Simulation summary

GGA-PBEsol predicts that YbPdLi4 in F-43m (remark: without LO-TO splitting) has a highest phonon wavenumber at q = 0 (without LO–TO splitting) of 570 cm⁻¹.
rVV10 predicts that antimony sesquioxide (Sb₂O₃) in P2₁/c (-1.2% (010) biaxial strain) has a calculated band gap of 2.31 eV. Experimentally, unstrained Sb2O3 (phase not stated) has a band gap of 4.2 eV.
r²SCAN predicts that scheelite hafnium germanate (uniaxial strain ∥ [100]: +2.4%) has a lattice constant c of 10.45 angstrom, a ρ_calc of 8.363 g/cm³, an average distance from each atom to its closest neighbor of 1.837 angstrom, a shortest Ge–neighbor distance in the first coordination shell of 1.774 angstrom, a longest Ge bond length in the first coordination shell of 1.781 angstrom and an avg. transverse strain εT of -0.708 %. In the lab, unstrained HfGeO4 (scheelite, I41/a) shows c = 10.5 Å (X-ray diffraction).
rMS-RPBEl gives Sc5AlN6 in P2/m (remark: doubtful) a me* of 0.25 mₑ.